At the r²SCAN+rVV10//rev-vdW-DF2 level, HCO/Ru(0001) precovered with dmbd at a density of 1.3 nm⁻² (1.59 nm² cell, dmbd: 2,3-dimethylbutadiene) (remark: the same calculation in rev-vdW-DF2 missed its lab check on clean surfaces; an adsorbed state may be short-lived) shows a formation energy E_f with respect to gaseous CH4, H2O and H2 of 1.30 eV.
At the rev-vdW-DF2 level, aluminum substituting for tin in a free-standing black-phosphorus-like puckered SnS monolayer shows a most stable charge state for EF at midgap of 1 e.